First-principles data

The (100) surface plane of Cd1 Hg2 Se1 Te2 (Cmc2$_{1}$, no. 36) (20.2 Å thick layer) was studied in HSE06, where its ionization potential equals 5.6 eV.
Within HSE06+D3(BJ), a sheet of Al2Se3 (P3m1) (2 layers) (remark: doubtful) is found to have an ionization potential of 7.2 eV.
Within MS2, a nanosheet of SnHgSe$_{2}$ (tin mercury selenide) (R3m, no. 160) (1L) (remark: doubtful) is found to have an ionization potential of 4.7 eV.
Within PBEsol, a (010)-cut slab of BaMgF$_{4}$ (barium magnesium fluoride) (thickness ~7 Å, H replacing the outermost F atoms) is found to have an ionization potential of 5.4 eV.
The (010) surface plane of MgCdZnSe$_{3}$ (magnesium cadmium zinc selenide) (Imm2, no. 44) (4.2 Å thick layer) was studied in PBEsol+D3, where its ionization potential equals 6.0 eV.
Within PBEsol, the (110) surface plane of Rb$_{2}$HgO$_{2}$ (rubidium mercury oxide) (I4/mmm, no. 139) (8.7 Å thick layer) is found to have an ionization potential of 3.9 eV.
Within vdW-DF2, a nanosheet of Bi1 S3 Sb1 (C2/m, no. 12) (1L) is found to have an ionization potential of 6.7 eV.
The (010) surface of RuPSe (P21/c) (5.9 Å film) was studied in HSE06, where its ionization potential equals 5.2 eV.
Within HSE06, the (001) surface plane of CsVS$_{2}$ (cesium vanadium sulfide) (C2/c, no. 15) (10.3 Å thick layer) (remark: doubtful: this k-mesh is coarse for a metal) is found to have an ionization potential of 4.9 eV.
A nanosheet of C$_{3}$NH$_{5}$Br (P$\bar{1}$, no. 2) (1L) was studied in HSE06+D3, where its ionization potential equals 7.6 eV.
Within HISS+SOC, the (11-20) surface of SrBeSbH (P3m1) (16.8 Å film) is found to have an ionization potential of 4.6 eV.
Within LDA, a nanosheet of Ca$_{2}$PbI$_{6}$ (calcium lead iodide) (P$\bar{3}$1m, no. 162) (number of layers: 2) is found to have an ionization potential of 6.6 eV.
Within r2SCAN, the (010) surface plane of In1 Sb1 Te4 (C2/m, no. 12) (4.3 Å thick layer) is found to have an ionization potential of 4.3 eV.
Within r2SCAN, the (010) surface plane of MgZn$_{2}$S$_{3}$ (magnesium zinc sulfide) (Imm2, no. 44) (17.4 Å thick layer) is found to have an ionization potential of 6.7 eV.
Within optB86b-vdW, the (001) surface of SnN2 (Pa-3) (12.7 Å film) is found to have an ionization potential of 4.4 eV.
Within HISS, the (100) surface plane of Rb$_{2}$PdH$_{4}$ (rubidium palladium hydride) (P4$_{2}$/mnm, no. 136) (14.5 Å thick layer) is found to have an ionization potential of 5.6 eV.
Within rev-vdW-DF2, a nanosheet of Bi1 Sb3 Te6 (Pm, no. 6) (number of layers: 2) is found to have an ionization potential of 5.0 eV.
The (100) surface plane of K$_{2}$CdSnS$_{4}$ (potassium cadmium tin sulfide) (C2, no. 5) (17.7 Å thick layer) was studied in LDA, where its ionization potential equals 5.7 eV.
Within PBEsol, neutral P$_{Ag}$ in a sheet of Ag2 Cd1 P2 S6 (33-site supercell) (remark: doubtful) is found to have an ionization potential of 5.2 eV.
The (11$\bar{2}$0) surface plane of anti-CdCl2-type Cs$_{2}$O (8.3 Å thick layer) was studied in PBEsol, where its ionization potential equals 2.1 eV.
The (010) surface plane of ordered GaP$_{0.6}$Sb$_{0.4}$ (Imm2, no. 44) (10.1 Å thick layer) was studied in PBEsol, where its ionization potential equals 4.6 eV.
Within r2SCAN+SOC, the (100) surface plane of Ta$_{2}$MoSi$_{2}$ (tantalum molybdenum silicide) (P4/mbm, no. 127) (6.5 Å thick layer) is found to have an ionization potential of 4.5 eV.
The (100) surface plane of Ca$_{2}$Zr$_{3}$O$_{8}$ (calcium zirconium oxide) (C2/m, no. 12) (10.5 Å thick layer) was studied in SG4, where its ionization potential equals 4.2 eV.
Within LDA, a nanosheet of S4 Se2 Sn2 Zr1 (C2/m, no. 12) (number of layers: 2) is found to have an ionization potential of 6.4 eV.